{"compound": "4H-SiC", "space_group": "P63mc", "system": "Ti on Si's site next to interstitial C, 4H polytype, charge +1, spin 1/2, on the quasi-cubic site of Si, about Cs symmetry, nucleus: Si with 4 C at 1.78 to 1.86 Å, 2.79 Å from the atom with the most spin", "method": "HSE06", "remark": "this charge is never the stable one; the isotropic part lacks core polarization", "²⁹Si A-tensor principal component of least magnitude [MHz]": -44.4, "intermediate-magnitude principal value of the ²⁹Si hyperfine tensor [MHz]": -44.5, "largest-magnitude principal value of the ²⁹Si hyperfine tensor [MHz]": -78.8}
{"compound": "c-silicon", "system": "substitutional Au dopant complexed with the Li interstitial, charge -1, spin 1/2, about C1 symmetry, nucleus: Si with 3 Si at 2.34 to 2.37 Å, 1 Au at 2.44 Å and 1 Li at 2.71 Å, with the most spin", "method": "HSE06", "remark": "the isotropic part lacks core polarization", "²⁹Si A-tensor principal component of least magnitude [MHz]": -151, "intermediate-magnitude principal value of the ²⁹Si hyperfine tensor [MHz]": -152, "largest-magnitude principal value of the ²⁹Si hyperfine tensor [MHz]": -242}